Na3LiBe2F8 [C2/c] / r2SCAN, of the electrons alone, at long wavelengths / refractive index n: 1.359 / optical birefringence: 0.001
La3SbO7 [Cmcm] / r2SCAN, of the electrons alone, at long wavelengths / refractive index n: 2.045 / optical birefringence: 0.036
NaZnP [P-6m2] / r2SCAN, of the electrons alone, at long wavelengths / refractive index n: 2.753 / optical birefringence: 0.935
sodium tetrafluoroaluminate [Cmcm] / r2SCAN, of the electrons alone, at long wavelengths / refractive index n: 1.351 / optical birefringence: 0.005
Cs3SrCl5 [Cm] / PBEsol, of the electrons alone / refractive index n: 1.649 / optical birefringence: 0.023
zirconium vanadate [R-3m] / HSE06, of the electrons alone, at long wavelengths / refractive index n: 1.807 / optical birefringence: 0.018
barium pyrosulfate [C2] / r2SCAN, of the electrons alone, at long wavelengths / refractive index n: 1.605 / optical birefringence: 0.055
strontium thiocyanate [C2/c] / r2SCAN, of the electrons alone, at long wavelengths / refractive index n: 1.802 / optical birefringence: 0.473
Zr2TiGeO8 [Cmmm] / r2SCAN, of the electrons alone, at long wavelengths / refractive index n: 2.275 / optical birefringence: 0.159
BeBrCl [C2/m] / PBE+D3, of the electrons alone, at long wavelengths / refractive index n: 1.690 / optical birefringence: 0.137
FeSbSe [P21/c] / r2SCAN, of the electrons alone / refractive index n: 4.866 / optical birefringence: 0.125
KNi2Se3 [R-3m] / r2SCAN, of the electrons alone, at long wavelengths / refractive index n: 3.595 / optical birefringence: 1.820
Ra2BeF6 [Fm-3m] / r2SCAN, of the electrons alone, at long wavelengths / refractive index n: 1.580 / optical birefringence: 0.000
sodium calcium orthosilicate [I-4] / r2SCAN, of the electrons alone, at long wavelengths / refractive index n: 1.588 / optical birefringence: 0.032 [experiment: Na2CaSiO4 (P213): refractive index = 1.6 (single crystal, at 589 nm, 298 K)]
YB3O6 [Ibam] / r2SCAN, of the electrons alone, at long wavelengths / refractive index n: 1.750 / optical birefringence: 0.042
Sr2AcN2Cl [P-3m1] / r2SCAN, of the electrons alone, at long wavelengths / refractive index n: 2.308 / optical birefringence: 0.171